DFT results

When N on O's site next to interstitial F in bixbyite In2O3 [Ia-3] (charge -1, spin 1/2, about C1 symmetry, nucleus: In with 1 N at 2.13 Å and 5 O at 2.18 to 2.23 Å, 2.13 Å from the atom with the most spin) is calculated with DFT-HSE06 (remark: a lower, rearranged state exists), the quadrupole coupling eQVzz/h of ¹¹⁵In is -206 MHz, the field-gradient asymmetry η is 0.62, the net spin on the atom (in its Voronoi cell) is -0.007 electrons, the net s spin on the atom (in its PAW sphere) is -0.008 electrons, the net p spin on the atom (in its PAW sphere) is -0.006 electrons and the net d spin on the atom (in its PAW sphere) is 0.002 electrons.